Calculated properties

## rhombohedral InAlPAs (space group R3m), (11-20) slab, 10.3 Å slab
PBE+D3(BJ) results
remark: doubtful: it includes the strain energy of another functional's geometry
specific surface energy: 0.75 J m-2

## orthorhombic HfZr4N5 (space group Immm), (0 1 0) slab, 4.5 Å slab
GGA-PBEsol results
specific surface energy: 1.66 J m-2

## wurtzite-derived MgGeN2, (1 0 0) slab, 8.3 Å slab
PBE+D3 results
remark: doubtful: it includes the strain energy of another functional's geometry
specific surface energy: 1.97 J m-2

## MnP-type VAs, (1 0 0) slab, 11.7 Å slab
GGA-PBE results
specific surface energy: 2.17 J m-2

## GaTa4Se8 (space group F-43m), (001) surface, 5.2 Å film
r2SCAN+rVV10 results
remark: doubtful: it includes the strain energy of another functional's geometry
specific surface energy: 0.52 J m-2

## cubic In (space group Im-3m), (1 1 0) slab, 10.7 Å slab
MACE-MPA-0 (machine-learned potential) results
specific surface energy: 0.32 J m-2
experiment: In (I4/mmm): mean surface energy 0.63 J/m² (generally measured just below melting point)

## orthorhombic Hg4ZnTe5 (space group Imm2), (1 0 0) slab, 4.5 Å slab
optB88-vdW results
remark: doubtful: it includes the strain energy of another functional's geometry
specific surface energy: 0.26 J m-2

## trigonal MgAl2Si2 (space group P-3m1), (11-20) slab, 4.1 Å slab
PET-OMat-S (machine-learned potential) results
specific surface energy: 0.82 J m-2

## wurtzite CuCl (space group P63mc), (11-20) slab, 3.8 Å slab
MACE-MPA-0 (machine-learned potential) results
specific surface energy: 0.00 J m-2

## orthorhombic TeO3 (space group Pnma), (1 0 0) slab, 7.9 Å slab
GGA-PBE results
specific surface energy: 1.12 J m-2

## RuCoSi2 (space group P21), (100) surface, 9.1 Å film
GGA-PBEsol results
specific surface energy: 2.69 J m-2

## rhombohedral AlBN2 (space group R3m), (11-20) slab, 11.4 Å slab
r²SCAN results
remark: doubtful: the cells may differ in a second way, such as a distortion that only some of them made, so their differences needn't come from the stated change
specific surface energy: 0.28 J m-2

## chalcopyrite CuAlS2 (space group I-42d), (110) surface, 5.7 Å film
PET-OMAD-S+D3(BJ) (machine-learned potential) results
specific surface energy: 0.86 J m-2

## tetragonal SrAl4 (space group I4/mmm), (1 0 0) slab, 8.8 Å slab
GGA-PBEsol results
specific surface energy: 0.91 J m-2

## trigonal Pb3SSeTe (space group P3m1), (11-20) slab, 4.4 Å slab
r²SCAN results
remark: doubtful: it includes the strain energy of another functional's geometry
specific surface energy: 0.23 J m-2

## zinc-blende AlP (space group F-43m), (110) surface, 7.7 Å film
PET-OMat-S (machine-learned potential) results
specific surface energy: 0.88 J m-2